Task: estimate the r²SCAN on HSE06 geometries result for a complex of the O vacancy and a substitutional Ti impurity at the Hf site in o-hafnium oxide in Pca2_1 (charge +1, spin 1/2, on the O site with 4 Hf at a mean 2.18 Å, about C1 symmetry, nucleus: Hf with 7 O at 2.03 to 2.26 Å, 3.36 Å from the atom with the most spin) (remark: the electron may be partly the host's own).
Answer: spin density integrated over the atom's Voronoi cell 0.004 electrons

Q: What does PBEsol on HSE06 geometries give for a complex of a substitutional Y impurity at the Hf site and a substitutional La impurity at the Zr site in ordered Hf0.5Zr0.5O2 in Pc (polar orthorhombic phase, Hf and Zr in alternate (001) planes, charge -1, spin 1/2, about C1 symmetry, nucleus: Hf with 7 O at 2.01 to 2.34 Å, 2.06 Å from the atom with the most spin) (remark: this charge is never the stable one)?
A: The spin density integrated over the atom's Voronoi cell is -0.007 electrons.

Task: estimate the HSE06 result for a complex of a substitutional Zr impurity at the Al site and a substitutional Ti impurity at the Al site in 2H-aluminum nitride (charge +1, spin 1/2, about Cs symmetry, nucleus: Ti with 4 N at 1.94 to 2.07 Å, part of the defect and with the most spin).
Answer: spin density integrated over the atom's Voronoi cell 0.806 electrons, net s-electron spin within the atom's projector augmented-wave sphere 0.006 electrons, p-projected spin magnetization within the atom's PAW sphere 0.006 electrons and d contribution to the site's PAW-sphere spin magnetisation 0.757 electrons

Q: What does HSE06 give for Mg on Si's site next to vanadium (V, which isn't a vacancy) on Si's site in 4H-SiC in P63mc (4H polytype, charge 0, spin 1/2, on the hexagonal site of Si and the quasi-cubic site of Si, about C1 symmetry, nucleus: Si with 4 C at 1.86 to 1.89 Å, 1.86 Å from the atom with the most spin)?
A: The spin density integrated over the atom's Voronoi cell is 0.002 electrons, the net s-electron spin within the atom's projector augmented-wave sphere is -0.003 electrons, the p-projected spin magnetization within the atom's PAW sphere is -0.007 electrons and the d contribution to the site's PAW-sphere spin magnetisation is 0.009 electrons.

Task: estimate the r²SCAN on HSE06 geometries result for a substitutional Cd impurity at the Si site in zincblende Si0.5Ge0.5 in F-43m (an ordered alloy, charge -1, spin 1/2, about Cs symmetry, nucleus: Ge with 3 Si at 2.37 to 2.38 Å and 1 Cd at 2.63 Å, with the most spin) (remark: sensitive to the k-mesh).
Answer: spin density integrated over the atom's Voronoi cell 0.258 electrons

Task: estimate the PBEsol on HSE06 geometries result for Ti on Zr's site next to a vacancy of O in monoclinic ZrO2 in P21/c (charge -1, spin 1/2, on the O site with 3 Zr at a mean 2.09 Å, about C1 symmetry, nucleus: Zr with 6 O at 2.04 to 2.29 Å, 3.36 Å from the atom with the most spin).
Answer: spin density integrated over the atom's Voronoi cell -0.027 electrons

Task: estimate the r²SCAN on HSE06 geometries result for a complex of an O substitutional and a Mg substitutional in cubic diamond (carbon) (charge -1, spin 1/2, about Cs symmetry, nucleus: C with 4 C at 1.53 to 1.55 Å, 2.32 Å from the atom with the most spin, mean of 2 alike).
Answer: spin density integrated over the atom's Voronoi cell 0.042 electrons

Task: estimate the HSE06 result for Hf on Si's site next to S on O's site in α-quartz SiO2 in P3221 (charge +1, spin 1/2, about C1 symmetry, nucleus: Si with 3 O at 1.60 Å and 1 S at 2.13 Å, 2.13 Å from the atom with the most spin).
Answer: spin density integrated over the atom's Voronoi cell 0.008 electrons, net s-electron spin within the atom's projector augmented-wave sphere -0.003 electrons, p-projected spin magnetization within the atom's PAW sphere -0.005 electrons and d contribution to the site's PAW-sphere spin magnetisation 0.002 electrons

Q: What does DD-PBE0 on HSE06 geometries give for a complex of the La vacancy and a substitutional Hf impurity at the La site in hexagonal lanthanum oxide (charge -3, spin 1/2, about C1 symmetry, nucleus: Hf with 5 O at 1.99 to 2.13 Å, part of the defect, 4.05 Å from the atom with the most spin) (remark: not fully relaxed; probably depends on the cell's size)?
A: The spin density integrated over the atom's Voronoi cell is 0.011 electrons.

Task: estimate the r²SCAN on HSE06 geometries result for a Cu substitutional in diamond-cubic germanium (at the measured lattice, charge -1, spin 1, about C3v symmetry, nucleus: Cu with 4 Ge at 2.31 to 2.35 Å, part of the defect and with the most spin) (remark: the ground state is unsure; probably depends on the cell's size; sensitive to the k-mesh).
Answer: spin density integrated over the atom's Voronoi cell 0.281 electrons

Task: estimate the PBEsol on HSE06 geometries result for a complex of a substitutional Hf impurity at the Al site and a substitutional Ge impurity at the Al site in corundum (alumina) (charge +1, spin 1/2, about C3 symmetry, nucleus: Hf with 6 O at 2.03 to 2.06 Å, part of the defect, 2.78 Å from the atom with the most spin) (remark: this charge is never the stable one).
Answer: spin density integrated over the atom's Voronoi cell 0.024 electrons

Task: estimate the DD-PBE0 on HSE06 geometries result for a complex of a substitutional Mg impurity at the Ga site and a substitutional Cd impurity at the Ga site in zincblende gallium phosphide (charge -1, spin 1/2, about Cs symmetry, nucleus: P with 4 Ga at 2.36 to 2.37 Å, 7.72 Å from the atom with the most spin).
Answer: spin density integrated over the atom's Voronoi cell 0.031 electrons

Task: estimate the DD-PBE0 on HSE06 geometries result for a complex of the Y vacancy and a substitutional Zr impurity at the Y site in cubic yttrium oxide (charge -1, spin 1/2, on the Y site with 6 O at a mean 2.28 Å and the Y site with 6 O at a mean 2.28 Å, about C1 symmetry, nucleus: Y with 6 O at 2.20 to 2.37 Å, 2.28 Å from the atom with the most spin) (remark: this charge is never the stable one).
Answer: spin density integrated over the atom's Voronoi cell -0.009 electrons

Q: What does HSE06 give for Ga on Sn's site next to Ta on Sn's site in rutile SnO2 in P42/mnm (charge +1, spin 1/2, about Cs symmetry, nucleus: Ta with 6 O at 1.90 to 2.06 Å, part of the defect, 4.83 Å from the atom with the most spin)?
A: The spin density integrated over the atom's Voronoi cell is 0.000 electrons.

Task: estimate the r²SCAN on HSE06 geometries result for a complex of a S substitutional and a Bi substitutional in silicon-I (charge 0, spin 1/2, about Cs symmetry, nucleus: Si with 1 S at 2.30 Å and 3 Si at 2.33 to 2.36 Å, 4.0 Å from the atom with the most spin) (remark: probably depends on the cell's size).
Answer: spin density integrated over the atom's Voronoi cell 0.083 electrons

Q: What does r²SCAN on HSE06 geometries give for Pb on Si's site in beta-Si3N4 in P63/m (charge -1, spin 1/2, about Cs symmetry, nucleus: Pb with 4 N at 2.12 to 2.15 Å, part of the defect and with the most spin) (remark: this charge is never the stable one)?
A: The spin density integrated over the atom's Voronoi cell is 0.287 electrons.

Q: What does PBEsol on HSE06 geometries give for a complex of the H interstitial and the H interstitial in zircon-type ZrSiO4 (charge -1, spin 1/2, about C1 symmetry, nucleus: Zr with 8 O at 2.19 to 2.33 Å and 1 H at 2.31 Å, with the most spin) (remark: this charge is never the stable one)?
A: The spin density integrated over the atom's Voronoi cell is 0.403 electrons.

Q: What does PBEsol on HSE06 geometries give for a substitutional Pd impurity at the Ga site in monoclinic gallium oxide (charge -1, spin 1, on the Ga site with 6 O at a mean 2.00 Å, about Cs symmetry, nucleus: Ga with 4 O at 1.84 Å, 3.29 Å from the atom with the most spin)?
A: The spin density integrated over the atom's Voronoi cell is 0.001 electrons.

Task: estimate the r²SCAN on HSE06 geometries result for a complex of a substitutional F impurity at the N site and a substitutional Cd impurity at the Ga site in wurtzite gallium nitride (charge 0, spin 1/2, about C1 symmetry, nucleus: F with 2 Ga at 1.96 Å and 1 Cd at 2.36 Å, part of the defect, 2.48 Å from the atom with the most spin) (remark: this charge is never the stable one).
Answer: spin density integrated over the atom's Voronoi cell 0.116 electrons

Q: What does r²SCAN on HSE06 geometries give for a complex of the H interstitial and an As-on-Ga antisite defect in cubic gallium arsenide (charge 0, spin 1/2, about C3v symmetry, nucleus: Ga with 4 As at 2.45 Å, 6.08 Å from the atom with the most spin, mean of 3 alike) (remark: this charge is never the stable one)?
A: The spin density integrated over the atom's Voronoi cell is 0.004 electrons.

Task: estimate the DD-PBE0 on HSE06 geometries result for Mn on Si's site in Si2N2O in Cmc21 (charge -1, spin 2, about C1 symmetry, nucleus: Si with 1 O at 1.64 Å and 3 N at 1.67 to 1.74 Å, 3.13 Å from the atom with the most spin).
Answer: spin density integrated over the atom's Voronoi cell 0.013 electrons

Q: What does r²SCAN on HSE06 geometries give for C on P's site next to P on In's site in zinc-blende InP in F-43m (charge 0, spin 1/2, about Cs symmetry, nucleus: In with 4 P at 2.56 to 2.58 Å, 2.58 Å from the atom with the most spin)?
A: The spin density integrated over the atom's Voronoi cell is 0.036 electrons.

Q: What does r²SCAN on HSE06 geometries give for a complex of a substitutional N impurity at the O site and a substitutional Cu impurity at the Zn site in wurtzite zinc oxide (charge -1, spin 1/2, about C3v symmetry, nucleus: Cu with 1 N at 1.87 Å and 3 O at 2.04 Å, part of the defect and with the most spin)?
A: The spin density integrated over the atom's Voronoi cell is 0.597 electrons.